{"compound": "reaction in water of the OH⁻ anion with the silicon nitride model compound Si(OH)3-NH2 to break the Si–N bond", "system": "4 further explicit waters, etchant at 1 mol/L, associative path", "method": "r2SCAN-D4/SMD//B3LYP-D4", "remark": "this method missed its lab check", "relative Gibbs energy of the pre-reactive complex (25 °C, separated reactants as zero) [kJ/mol]": -13.9, "ΔG at 25 °C from the separated reactants to the first transition state (Si–O bond formation with hydrogen transfer) [kJ/mol]": 39.5, "G(first intermediate, adduct) − G(separated reactants) at 25 °C [kJ/mol]": 8.9, "Gibbs energy ΔG of transition state 2 (transfer of hydrogen) relative to the infinitely separated reactants at 25 °C [kJ/mol]": 20.4, "Gibbs free energy of the second intermediate (adduct) relative to the separated reactants at 25 °C [kJ/mol]": -6.3, "relative Gibbs energy of intermediate 3 (adduct, 25 °C, separated reactants = 0) [kJ/mol]": -15.2}
{"compound": "In-Ga-Zn oxide (amorphous, 4:2:3 metal atomic ratio)", "system": "O atom (bonded to 1 In and 1 Ga; 3.06 Å from the defect) at interstitial H (charge -1; as H on metal; nearest metals In at 1.8 Å, Zn at 1.8 Å, Ga at 2.8 Å, In at 2.9 Å and Zn at 3.0 Å)", "method": "r²SCAN", "remark": "such values missed their lab check; a learned potential made the glass; usually not the lowest form at this charge", "¹⁷O quadrupole coupling constant (C_Q) [MHz]": 4.81, "η (EFG)": 0.61}
{"compound": "gaseous ScCl3", "system": "10 Pa in 100 Pa of N2", "method": "unimolecular rate theory on CCSD(T)//PBE0-D3(BJ)", "remark": "the same calculation in ωB97M-V missed its lab check on main-group rates; the vapour is mostly oligomers, which may decompose faster; faster routes may be missing", "log10 of an upper bound on the summed one-step unimolecular decomposition rates via monomers in s⁻¹ at 100 °C": -63.6, "log10 of an upper bound on the summed one-step unimolecular decomposition rates via monomers in s⁻¹ at 200 °C": -46.0, "log10 of an upper bound on the summed one-step unimolecular decomposition rates via monomers in s⁻¹ at 300 °C": -34.7, "log10 of an upper bound on the summed one-step unimolecular decomposition rates via monomers in s⁻¹ at 400 °C": -26.7}
{"compound": "NbAs", "space_group": "I41md", "system": "free-standing 0.68 nm thick (112) film, 6 atomic layers, unlike faces with the top one Nb-terminated, 300 K, current along [1-10]", "method": "RPBE on rescaled r2SCAN geometries", "remark": "not checked against measurements; functionals differ widely on its moments; very sensitive to the Fermi level", "width-normalized ballistic conductance [G₀/nm]": 0.840, "area-normalized ballistic conductance [×10¹⁵ S/m²]": 0.0951, "ballistic conductance per unit area normalised by its bulk value": 1.58, "fraction of bulk conductivity at the same constant scattering time": 0.364, "relative contribution of the majority spin channel to the total ballistic conductance [%]": 61}
{"compound": "atomic Cl adsorbed on Co/Si-terminated CoSi2(110)", "method": "r2SCAN+rVV10//rev-vdW-DF2", "remark": "the same calculation in rev-vdW-DF2 missed its lab check on binding energies", "Gibbs adsorption energy within the harmonic approximation at 200 °C and 10 Pa [eV]": -2.51, "Gibbs adsorption energy within the harmonic approximation at 300 °C and 10 Pa [eV]": -2.31, "Gibbs adsorption energy within the harmonic approximation at 400 °C and 10 Pa [eV]": -2.10}
{"compound": "CHCHCHCCCHO(a) → CCHCHCCCHO(a) + H(a) on the Rh(211) facet", "method": "rev-vdW-DF2", "remark": "this method missed its lab check", "activation energy (Ea) relative to the adsorbed reactant state [eV]": 0.39}
{"compound": "amorphous SiO2 surface bearing 4.1 OH groups per nm²", "system": "reaction O-H* + Hf(NMe2)4 → O-Hf(NMe2)3* + HNMe2 (Hf(NMe2)4 = tetrakis(dimethylamido)hafnium) at a full inhibitor layer of 2,2,6,6-tetramethyl-3,5-heptanedione (enol) (bound by Hthd + OH* → C11H19O2* + H2O; 1.4 per nm²), less one molecule per cell,, 1.45 nm² cell", "method": "rev-vdW-DF2//r2SCAN+rVV10", "remark": "not checked against measurements; from a constrained structure, not a true saddle; one patch of a glass that a learned potential made; the slab has a lower form", "TS energy relative to separated reactants [eV]": -0.84, "activation barrier from the adsorbed state [eV]": 0.11}
{"compound": "Si(100)-(2×1), with one H on each dimer atom", "system": "etch step (*Si)2(*SiH)SiH + HCl(g) → (*Si)2(*SiH)SiCl + H2(g) (HCl replacing H), 1.18 nm² cell", "method": "transition-state theory on HSE06-D3(BJ)//r2SCAN+rVV10", "remark": "r2SCAN+rVV10 missed its lab check on barriers", "log10 of the reaction rate per free site (s⁻¹) from the gas at 1 Torr and 25 °C": -14.5, "log10 of the reaction rate per free site (s⁻¹) from the gas at 1 Torr and 250 °C": -6.8, "log10 of the reaction rate per free site (s⁻¹) from the gas at 1 Torr and 600 °C": -2.6, "log10 k (k in s⁻¹) at 25 °C, starting from the adsorbed state": -8.7, "log10 k (k in s⁻¹) at 250 °C, starting from the adsorbed state": 0.3}
{"compound": "reaction SiO* → O* + Si* on Ru/Si-terminated CsCl-type RuSi(110)", "method": "harmonic transition-state theory on RPBE//rev-vdW-DF2", "remark": "a pose that displaces a surface atom is lower", "log10 of the forward rate constant in s⁻¹ at 200 °C": -0.6, "log10 of the forward rate constant in s⁻¹ at 300 °C": 1.6, "log10 of the forward rate constant in s⁻¹ at 400 °C": 3.2}
{"compound": "amorphous Si3N4 with 4.3 NH2 and 4.3 NH per nm²", "system": "C atom (in C6H18HfN3; bonded to 3 H and N; one of 6 alike) of the adsorbed product of the step N-H* + Hf(NMe2)4 → N-Hf(NMe2)3* + HNMe2, coverage 0.86 per nm²", "method": "PBEsol ΔSCF on r2SCAN+rVV10 geometries", "remark": "its lab check passed, but had no case like this; one small patch, and a learned potential made the glass; the surface is metastable, as it has a lower form; the product may have lower forms", "binding energy Eb of the carbon 1s level with respect to the vacuum level of the surface without adsorbates (calibrated to one measured line) [eV]": 289.90}
{"compound": "interstitial hydrogen in amorphous InGaZnO4 quenched at 3 K/ps", "system": "168-atom sample no. 4", "method": "HSE06 + transition-state theory with r2SCAN prefactors", "remark": "a learned potential made the glass; the activation energy is too high, to judge by measurements", "defect diffusivity at 100 °C in charge state +1, as log10(D in cm²/s)": -17.7, "defect diffusivity at 200 °C in charge state +1, as log10(D in cm²/s)": -14.3, "defect diffusivity at 300 °C in charge state +1, as log10(D in cm²/s)": -12.0, "defect diffusivity at 400 °C in charge state +1, as log10(D in cm²/s)": -10.4}
{"compound": "hexagonal La2O3", "space_group": "P-3m1", "system": "vacancy of O, charge -1, spin 1/2, on the O site with 6 La at a mean 2.73 Å, about C3v symmetry, nucleus: La with 7 O at 2.37 to 2.82 Å, with the most spin, mean of 3 alike", "method": "PBEsol on HSE06 geometries", "remark": "hardly checked against measurements for such a metal; this charge is never the stable one; the defect's images may have set the spin's place; the orbital term is left out, and may be large; the isotropic part lacks core polarization", "A_iso(¹³⁹La) [MHz]": 1.51, "b(¹³⁹La) (A∥ = a_iso + 2b) [MHz]": 4.86}